First-principles data

MACE-MPA-0 (machine-learned potential) predicts that LaYPdZn (Amm2) (remark: without LO-TO splitting) has a top optical phonon of 146 cm-1.
MACE-MPA-0 (machine-learned potential) gives LiSb₃O₄Cl₂ (Amm2) (remark: without LO-TO splitting) a top optical phonon of 548 cm-1.
DFT (r2SCAN) predicts that pyrochlore lanthanum hafnium oxide (Fd-3m) (remark: without LO-TO splitting) has a top optical phonon of 756 cm-1. Experimentally, it has a highest zone-centre phonon of 755 cm⁻¹ (pyrochlore, powder, highest Raman-active mode, F2g, Raman spectroscopy).
DFT (PBEsol) gives Ga2B2N2SbAs (Cm) (remark: without LO-TO splitting) a top optical phonon of 850 cm-1.
DFT (r2SCAN) gives the cadmium mercury zinc sulfide Cd₂HgZnS₄ (Amm2) (remark: without LO-TO splitting) a top optical phonon of 308 cm-1.
r2SCAN+D3(BJ)-ATM predicts that RbIF₆ (R-3m) (remark: without LO-TO splitting) has a top optical phonon of 574 cm-1.
PET-MAD-S 1.6 (machine-learned potential) gives AgCuGeS₂Te (Cm) (remark: without LO-TO splitting) a top optical phonon of 360 cm-1.
optPBE-vdW gives Ba2Rh (Fm-3m) (on the lattice of Sr2Rh) (remark: without LO-TO splitting) a top optical phonon of 93 cm-1.
DFT (LDA) predicts that CuAg (Pmmn) (remark: without LO-TO splitting) has a top optical phonon of 235 cm-1.
DFT (PBEsol) gives IrPtAl₂ intermetallic (P4/mmm) (remark: without LO-TO splitting) a top optical phonon of 333 cm-1.
DFT (r2SCAN) predicts that L12 CdPt₃ (remark: without LO-TO splitting) has a top optical phonon of 187 cm-1.
BEEF-vdW gives the scandium niobium boride ScNb₂B₆ (P6/mmm) (remark: without LO-TO splitting) a top optical phonon of 819 cm-1.